DFT results

GGA-PBEsol gives a neutral vacant Al site in Hf<sub>4</sub>ZnAlN<sub>2</sub> (P-6m2, hexagonal) (32-atom cell) a density of states within about 0.4 eV of the Fermi level of 0.434 states/eV per atom.
MS-B86bl predicts that Hf incorporated on the Au sublattice in L12 Au<sub>3</sub>Cu (16.7% Hf) has a density of states within about 0.4 eV of the Fermi level of 0.509 states/eV per atom.
GGA-PBEsol gives a neutral Nb-on-Ta antisite (site 1 of 2) in Ta2NbV3N6 (P-6) (36-atom cell) a density of states within about 0.4 eV of the Fermi level of 0.276 states/eV per atom.
GGA-PBEsol predicts that Na incorporated on the Sr sublattice in Sr<sub>2</sub>Ir<sub>3</sub>Rh (R-3m, rhombohedral) (1 in 8) has a density of states within about 0.4 eV of the Fermi level of 1.020 states/eV per atom.